Computed values

a free-standing (100) film of 6 cation layers cut from antipolar orthorhombic (Pbca) Hf0.5Zr0.5O2, indexed on a 10.0 × 5.2 × 5.1 Å cell, Hf and Zr in alternate planes, 1×2 cell, bare
functional: r²SCAN+rVV10
remark: not checked against measurements
mean effective coordination number CN_eff for cation plane 1 from the top surface and its counterpart from the bottom surface: 5.4
mean effective coordination number CN_eff for cation plane 2 from the top surface and its counterpart from the bottom surface: 6.8
mean effective coordination number CN_eff for cation plane 3 from the top surface and its counterpart from the bottom surface: 6.9

slab model of the tetragonal HfO₂ (110) surface (P42/nmc, free-standing, 4 cation layers), indexed on a 3.6 × 3.6 × 5.2 Å cell, with 2 H2O taken up on each face per 26 Å² cell
functional: r²SCAN+rVV10
remark: not checked against measurements
mean effective coordination number CN_eff for cation plane 1 from the top surface and its counterpart from the bottom surface: 7.6
mean effective coordination number CN_eff for cation plane 2 from the top surface and its counterpart from the bottom surface: 6.4

slab model of the tetragonal ZrO₂ (101) surface (P42/nmc, free-standing, 5 cation layers), indexed on a 3.6 × 3.6 × 5.2 Å cell, with 1 × (O added as a peroxide) on each face per 45 Å² cell
functional: r²SCAN+rVV10
remark: not checked against measurements
mean effective coordination number CN_eff for cation plane 1 from the top surface and its counterpart from the bottom surface: 6.1
mean effective coordination number CN_eff for cation plane 2 from the top surface and its counterpart from the bottom surface: 6.9
mean effective coordination number CN_eff for cation plane 3 from the top surface and its counterpart from the bottom surface: 6.9